Computed values

According to PBEsol on r2SCAN geometries, Cl on O's site (2.4 Å into the amorphous HfO2 from the electrode's outer plane; nearest its centre are Cl at 0.0 Å, Hf at 2.4 Å and Hf at 2.5 Å) in a stack of amorphous HfO2 and amorphous SiO2 between TiN(001) electrodes with 1.7 more O per nm² (remark: atoms' shifts narrowly missed their lab check; one small model of the interface; the stack has a lower, rebuilt form; includes a wider rearrangement of the stack) has an initial-state O 1s core-electron binding energy shift (ΔCEBE) induced by the defect on one atom lying 3.1 Å from its centre, the lower in value of 2 classes at that radius of -0.28 eV, an initial-state O 1s BE shift due to the defect for the atom with the higher of 2 distinct values 3.1 Å from its center of -0.03 eV, an initial-state N 1s binding energy shift due to the defect, for a single atom 3.2 Å from the defect centre of 0.13 eV, an initial-state O 1s core-electron binding energy shift (ΔCEBE) induced by the defect on one atom lying 3.3 Å from its centre, the lower in value of 2 classes at that radius of 0.35 eV, an initial-state O 1s BE shift due to the defect for the atom with the higher of 2 distinct values 3.3 Å from its center of 0.68 eV and an initial-state Hf 4f binding energy shift due to the defect, for a single atom 3.3 Å from the defect centre of -0.19 eV.